With transition-state theory on HSE06-D3(BJ)//r2SCAN+rVV10 with a CCSD(T) cluster correction, we obtain for the reaction O-H* + O-Si(OH)3* → (O)2Si(OH)2* + H2O (condensation; following O-H* + SiCl4 → O-SiCl3* + HCl and then O-SiCl3* + H2O → O-SiCl2(OH)* + HCl and then O-SiCl2(OH)* + H2O → O-SiCl(OH)2* + HCl and then O-SiCl(OH)2* + H2O → O-Si(OH)3* + HCl; the grafted Si is bonded to one O of the surface) on amorphous SiO2 with 4.1 OH per nm² (1.45 nm² cell) (remark: not checked against measurements; one patch of a glass that a learned potential made; this method's largest rise lies between other states) a log₁₀ k at 100 °C (barrier crossing, k in s⁻¹) of -3.4, a log₁₀ k at 200 °C (barrier crossing, k in s⁻¹) of -0.2, a log₁₀ k at 300 °C (barrier crossing, k in s⁻¹) of 1.9 and a log₁₀ k at 400 °C (barrier crossing, k in s⁻¹) of 3.3.